Computed values

With PBEsol, we obtain for ScInN2 [P4/mmm] a shear modulus (Hill average) of 122.5 GPa, a Young's modulus (Hill average) of 304.2 GPa, an elastic constant C11 of 386.6 GPa, an elastic constant C12 of 85.71 GPa and an elastic constant C13 of 127.3 GPa. With PET-OMat-S (machine-learned potential), we obtain for Ti4Ni4GeSi3 [Pm, no. 6] a shear modulus (Hill average) of 83.77 GPa, a Young's modulus (Hill average) of 214.6 GPa and a Poisson's ratio (Hill average) of 0.281. Calculations on RbBa2PCl2 [P-6m2, no. 187] with PET-OMAD-S (machine-learned potential) yield a shear modulus (Hill average) of 14.78 GPa, a Young's modulus (Hill average) of 37.21 GPa, an elastic constant C11 of 48.44 GPa, an elastic constant C12 of 20.51 GPa, an elastic constant C13 of 10.31 GPa and an elastic constant C33 of 52.54 GPa. Calculations on Ga3Al3As3Bi2Sb [Cm, no. 8] with PET-OMat-S (machine-learned potential) yield a shear modulus (Hill average) of 28.89 GPa, a Young's modulus (Hill average) of 72.38 GPa, a Poisson's ratio (Hill average) of 0.253, a longitudinal speed of sound in a polycrystal of 4.072 km/s, a transverse speed of sound in a polycrystal of 2.343 km/s and an elastic Debye temperature of 255.9 K. Calculations on InGaAlAs3 [Imm2] with PET-OMAD-S (machine-learned potential) yield a shear modulus (Hill average) of 30.32 GPa and a Young's modulus (Hill average) of 78.05 GPa. Calculations on CoPt2Cu [Pmmm] with SevenNet-l3i5 (machine-learned potential) yield a shear modulus (Hill average) of 70.77 GPa, a Young's modulus (Hill average) of 189.5 GPa and a Poisson's ratio (Hill average) of 0.339. With MACE-MPA-0 (machine-learned potential), we obtain for LiPbOI [C2/m, no. 12] a shear modulus (Hill average) of 6.88 GPa, a Young's modulus (Hill average) of 18.29 GPa, a Poisson's ratio (Hill average) of 0.330, a longitudinal speed of sound in a polycrystal of 2.220 km/s, a transverse speed of sound in a polycrystal of 1.119 km/s and an elastic Debye temperature of 124.5 K. Calculations on ordered Sc0.8In0.2N [R-3m, no. 166] with PET-MAD-S 1.6 (machine-learned potential) yield a shear modulus (Hill average) of 143.6 GPa, a Young's modulus (Hill average) of 346.5 GPa, an elastic constant C11 of 408.1 GPa, an elastic constant C12 of 97.38 GPa, an elastic constant C13 of 87.56 GPa and an elastic constant C33 of 407.9 GPa.